Crystal, Case, Method, Remark, Electronic reaction energy [eV], Reaction free energy with each gas at 1 bar (200 °C) [eV], Reaction free energy with each gas at 1 bar (300 °C) [eV], Reaction free energy with each gas at 1 bar (400 °C) [eV]
reaction Mo((CH3)3CN)2Cl2(g) + 3/2 CH3OH(g) → Mo(s) + 2 CH3C(CH3)NH(g) + 3/2 CO(g) + 2 CH4(g) + 2 HCl(g), -, RPBE//rev-vdW-DF2, "this method missed its lab check, putting depositions too far uphill", 2.27, -1.78, -2.51, -3.24
the reaction 3 AlH3(N(CH3)3)(g) + IrF6(g) → Ir(s) + 3 AlHF2(g) + 3 N(CH3)3(g) + 3 H2(g), -, rev-vdW-DF2, "this method missed its lab check, putting depositions too far uphill", -12.55, -16.22, -16.93, -17.63
reaction 7 Al(CH3CH(CH2)CH3)3(g) + 2 Ni(CH2CHCH2)2(g) → Ni2Al3(s) + 4 Al(CH3CH(CH2)CH3)2(CH2CHCH2)(g) + 13 CH3C(CH2)CH3(g) + 13/2 H2(g), -, RPBE//rev-vdW-DF2, "this method missed its lab check, putting depositions too far uphill", 2.27, -9.68, -11.80, -13.93
the reaction WH2Cp2(g) + 20 O3(g) → W(s) + 10 CO2(g) + 6 H2(g) + 20 O2(g), -, RPBE//rev-vdW-DF2, "this method missed its lab check, putting depositions too far uphill", -70.13, -80.43, -82.47, -84.48
reaction Co(iPr-dad)2(g) + 8 SiH2Cl2(g) → CoSi2(s) + 6 SiCl2(g) + 6 C2H2(g) + 4 HCN(g) + 14 H2(g) + 4 HCl(g), "iPr-dad: 1,4-diisopropyl-1,4-diazabutadiene", r²SCAN+rVV10//rev-vdW-DF2, "this method missed its lab check, putting depositions too far uphill", 38.14, 17.87, 14.31, 10.73
reaction Pt(CH3)3Cp(g) + CH3CH2I(g) + 2 H2(g) → Pt(s) + CpH(g) + C2H4(g) + 3 CH4(g) + HI(g), -, RPBE//rev-vdW-DF2, "this method missed its lab check, putting depositions too far uphill", -2.62, -3.83, -4.09, -4.34
reaction Cu(hfac)2(g) + 16/3 NH3(g) → Cu(s) + 3 C2H2(g) + 4 CO(g) + 8/3 N2(g) + 12 HF(g), hfac: hexafluoroacetylacetonate, RPBE//rev-vdW-DF2, "this method missed its lab check, putting depositions too far uphill", 5.13, -7.50, -9.86, -12.22
the reaction Ti(N(CH3)2)4(g) + 2 SiH2Cl2(g) → TiSi2(s) + 2 HN(CH3)2(g) + 2 CH3NCH2(g) + 4 HCl(g), -, r²SCAN+rVV10//rev-vdW-DF2, "this method missed its lab check, putting depositions too far uphill", 5.82, 2.39, 1.72, 1.06
the reaction HfF4(g) + 4/3 Si3H8(g) → HfSi2(s) + 2 SiF2(g) + 16/3 H2(g), -, optB88-vdW//rev-vdW-DF2, "this method missed its lab check, putting depositions too far uphill", 2.25, -0.60, -1.14, -1.67
reaction Ru(cymene)(chd)(g) + 21/2 CH3OH(g) → Ru(s) + 21/2 CO(g) + 16 CH4(g), "chd: 1,3-cyclohexadiene, cymene: p-cymene", r²SCAN+rVV10//rev-vdW-DF2, "this method missed its lab check, putting depositions too far uphill", 0.95, -10.82, -12.92, -15.00
reaction ZrBr4(g) + 13/6 [AlI3]2(g) + 13/2 H2(g) → ZrAl3(s) + 4/3 AlBr3(g) + 13 HI(g), -, optB88-vdW//rev-vdW-DF2, "this method missed its lab check, putting depositions too far uphill", 14.54, 10.79, 10.11, 9.44
the reaction Ni(CH2CHCH2)Cp(g) + 16 H2O(g) → Ni(s) + 8 CO2(g) + 21 H2(g), -, RPBE//rev-vdW-DF2, "this method missed its lab check, putting depositions too far uphill", 5.52, -3.99, -5.22, -6.51
reaction CoCp(CO)2(g) + 5/2 HCHO(g) → Co(s) + 5/2 C2H2(g) + 9/2 CO(g) + 5/2 H2(g), -, RPBE//rev-vdW-DF2, "this method missed its lab check, putting depositions too far uphill", 7.20, 2.30, 1.44, 0.57
the reaction Sc(N(CH3)2)3(g) + 3 SiH2I2(g) → ScSi(s) + 2 SiHI3(g) + 3 CH3NCH2(g) + 7/2 H2(g), -, rev-vdW-DF2, "this method missed its lab check, putting depositions too far uphill", 2.58, -0.60, -1.16, -1.72
the reaction Zr(N(CH3)2)3Cp(g) + 9/2 SiH2Cl2(g) → ZrSi2(s) + 3 CH3NCH2(g) + 5/2 SiCl2(g) + 5/2 C2H4(g) + 3/2 H2(g) + 4 HCl(g), -, optB88-vdW//rev-vdW-DF2, "this method missed its lab check, putting depositions too far uphill", 10.77, 4.76, 3.60, 2.45
reaction 9/4 Pt(s) + O3(g) → 3/4 Pt3O4(s), -, optB88-vdW//rev-vdW-DF2, not checked against measurements, -4.56, -3.50, -3.29, -3.09